Simulation summary

[DFT (LDA)] Cu3TaSe2S2 [Cmm2] (remark: doubtful: it includes the strain energy of another functional's geometry): excess enthalpy over a mechanical mixture of P-43m Cu3TaS4 and P-43m Cu3TaSe4 = -5.296 meV atom⁻¹
[DFT-r2SCAN] Cu3TaSe3S [R3m, rhombohedral] (remark: doubtful: it includes the strain energy of another functional's geometry): excess enthalpy over a mechanical mixture of P-43m Cu3TaS4 and P-43m Cu3TaSe4 = -2.120 meV atom⁻¹